{"formula": "amorphous InGaZnO4 quenched at 270 K/ps", "case": "O atom (neighbours Zn at 1.91 Å (which has 4 O), Zn at 1.92 Å (5 O), In at 2.03 Å (5 O)), defect-free quenched configuration #3", "xc": "HSE06 ΔSCF on r2SCAN geometries", "remark": "not checked against measurements; a learned potential made the glass", "XPS chemical shift ΔE_b of the O 1s level relative to its mean in the defect-free film [eV]": -0.84}